DFT results

We ran r2SCAN on r2SCAN+rVV10 geometries on a surface O atom (bonded to 3 Hf; 2.5 Å below the adsorbate-free surface's top heavy atom) beside reacted H2O (split into OH (on Hf) and H (on O)) on bare, unpassivated (001) surface of the monoclinic polymorph of HfO2 (adsorption density 0.95 nm⁻²) (remark: the surface is metastable, as it has a lower form; other products may be lower) and found that its ground-state q_Bader(O) is -1.33 e and its QTAIM charge of O in the presence of the core hole, including the hole's charge is -0.81 e. We ran PBEsol on polar orthorhombic (Pca21) Hf0.5Zr0.5O2 with Mg on 3.12% of the cation sites and compensating vacancies on 1.56% of the O sites ((001) film, -2% biaxial strain, Zr16Hf15MgO63 SQS cell, single domain, axis 1 = long axis, axis 3 ∥ P (fluorite reference)) (remark: not checked against measurements) and found that its elastic tensor component C11 is 422 GPa, its elastic tensor component C22 is 384 GPa, its elastic tensor component C33 is 406 GPa, its elastic tensor component C23 is 148 GPa, its elastic tensor component C13 is 138 GPa and its elastic tensor component C12 is 192 GPa.